First-principles data

B substituted at the Ta position in non-crystalline Ta36Si14N50, site-averaged
functional: r2SCAN
remark: not checked against measurements; a learned potential made the glass; only 1 site gave a value; sites were chosen for an easy hop of the host's atom
barrier to hop into a neighbouring Ta vacancy: 0.71 eV

Ru substituted at the Ta position in non-crystalline Ta50C25N25, site-averaged
functional: r2SCAN
remark: not checked against measurements; a learned potential made the glass; some hops end in hardly any well; sites were chosen for an easy hop of the host's atom
barrier to hop into a neighbouring Ta vacancy: 0.82 eV
activation energy of the vacancy hop relative to Ta's own (barrier difference less binding): 0.12 eV

P substituted at the Ta position in non-crystalline Ta2N, site-averaged
functional: RPBE on r2SCAN geometries
remark: not checked against measurements; a learned potential made the glass; only 2 sites gave a value; sites were chosen for an easy hop of the host's atom
barrier to hop into a neighbouring Ta vacancy: 0.64 eV

Cu on Ta's site in amorphous Ta4N, mean over sites
functional: PBEsol on r2SCAN geometries
remark: not checked against measurements; a learned potential made the glass; sites were chosen for an easy hop of the host's atom
barrier to hop into a neighbouring Ta vacancy: 0.54 eV

Mo substituted at the Ta position in non-crystalline Ta50Si20N30, site-averaged
functional: RPBE on r2SCAN geometries
remark: not checked against measurements; a learned potential made the glass; the electronic state varies in some hops; sites were chosen for an easy hop of the host's atom
barrier to hop into a neighbouring Ta vacancy: 1.65 eV
activation energy of the vacancy hop relative to Ta's own (barrier difference less binding): -0.08 eV

Na on Ta's site in amorphous Ta50N32O18, mean over sites
functional: RPBE on r2SCAN geometries
remark: not checked against measurements; a learned potential made the glass; other atoms move most in some hops; some hops don't start from their lowest state; sites were chosen for an easy hop of the host's atom
barrier to hop into a neighbouring Ta vacancy: 0.16 eV
activation energy of the vacancy hop relative to Ta's own (barrier difference less binding): -1.79 eV

Bi substituted at the Ta position in non-crystalline TaN, site-averaged
functional: RPBE on r2SCAN geometries
remark: not checked against measurements; a learned potential made the glass; some hops end in hardly any well; only 1 site gave a value; sites were chosen for an easy hop of the host's atom
barrier to hop into a neighbouring Ta vacancy: 0.34 eV

V substituted at the Ta position in non-crystalline Ta4N5, site-averaged
functional: r2SCAN
remark: not checked against measurements; a learned potential made the glass; sites were chosen for an easy hop of the host's atom
barrier to hop into a neighbouring Ta vacancy: 0.58 eV